[MACE-MPA-0 (machine-learned potential)] Fe5Co3 [C2/m]: volume = 11.7 Å³/atom
[PBE+D3(BJ)] B2NP [Cmm2, No. 35]: mean electron mass = 0.42 m_e
[PBEsol] Co9NbTi2 [Cmmm, No. 65], +3.6% uniaxial strain along [100]: density of states within about 0.4 eV of the Fermi level = 1.356 states/eV per atom, energy relative to the unstrained cell = 13.88 meV/atom, uniaxial stress, positive in tension = 10.84 GPa
[PBE] BaPbZr2O6 [P4/mmm] (remark: doubtful): mean electron mass = 0.90 m_e